Calculated properties

We ran DFT (PBEsol) on ordered Mg0.5Zn0.5S [Pna2_1] (-0.5% biaxial strain parallel to (001)) and found that its static dielectric constant ε0 is 7.7.
We ran DFT (PBEsol) on CaMg2N2 [P-3m1] and found that its directionally averaged lattice thermal conductivity κL at 300 K is 14.01 W/mK, its basal-plane (⊥ c) lattice thermal conductivity at T = 300 K is 14.97 W/mK, its phonon thermal conductivity along the c-axis at 300 K is 12.09 W/mK and its average lattice thermal conductivity of the isotopically pure crystal at 300 K is 14.37 W/mK.